DFT results

With DFT-HSE06, we obtain for the lanthanum titanium nitride La3Ti2N6 (space group I4/mmm) (remark: doubtful: it includes the strain energy of another functional's geometry) a ΔH_f of -1.5 eV/atom. Calculations on the molybdenum cobalt nickel silicide Mo3Co2NiSi3 (space group P3m1) with PET-OMat-S (machine-learned potential) yield a ΔH_f of 0.0 eV/atom. With DFT-HSE06, we obtain for Sc2AsS (space group R-3m) (remark: doubtful: it includes the strain energy of another functional's geometry) a ΔH_f of -1.8 eV/atom. With r²SCAN+D3(BJ), we obtain for the lead ruthenium oxide PbRuO3 (space group P2_1/m) a ΔH_f of -1.1 eV/atom. Calculations on InGaAl4As6 (space group Cm) with PET-OMAD-S (machine-learned potential) yield a ΔH_f of -0.4 eV/atom. With DFT-HSE06, we obtain for SbP5 (space group P21/m) (remark: doubtful: it includes the strain energy of another functional's geometry) a ΔH_f of 0.1 eV/atom. With DFT-r2SCAN, we obtain for Ra2Sn intermetallic (space group Fm-3m) a ΔH_f of -0.6 eV/atom. With DFT-r2SCAN, we obtain for Ru3Co6Cu5 intermetallic (space group P3m1) (remark: doubtful) a ΔH_f of 0.2 eV/atom.